With WC, we obtain for SrO3 [Aea2, orthorhombic] a minimum optical phonon frequency ω_min at the Γ point (imaginary modes negative) of 61.56 1/cm.
Calculations on ordered Sr0.5Ca0.5AgCuSi2 [C222, orthorhombic] with r²SCAN yield a lattice parameter a of 5.990 Å, a unit-cell edge length b of 10.21 Å, a cell parameter along the c axis of 5.951 Å, a density of 5.320 g/cm³ and an average nearest-neighbor distance of 2.584 Å.